Computed values

When SnO2 (P42/mnm) heavily doped with Se to 1.1×10²¹ cm⁻³ (2.08% substitution of O) (periodic array of neutral dopants, at the undoped r2SCAN lattice, site symmetry m, no spin-orbit coupling) is calculated with LAK on r2SCAN geometries (remark: not checked against measurements; another form is close in energy, and other methods may prefer it), the ratio of doped to pristine conduction band velocity where EF would lie with one electron per dopant, corrected for the array's zone folding is 1, the spectral weight retained by the unfolded CB at the energy that one electron per dopant would fill it to is 94 %, the proportion of conduction-band wavefunction weight on Se sites at EF assuming one electron per dopant is 1.8 % and the host CB weight on the substitution site before doping (at EF for one electron per dopant) is 0.9 %.